Simulation summary

Formula & System & Theory & Mean bond length from Co to the ligand's carbonyl O [Å] & Mean bond length from Co to water [Å] & Number of hydrogen bonds donated to the outer waters & Number of hydrogen bonds accepted from the outer waters \\
\hline
aqueous [Co(C5HF6O2)(H2O)4]⁺ & octahedral, quartet, ligand bound by 2 carbonyl O; ligand, in any protonation state: hexafluoroacetylacetonate & B3LYP-D4/C-PCM with 12 explicit outer waters & 2.093 & 2.133 & 7 & 4 \\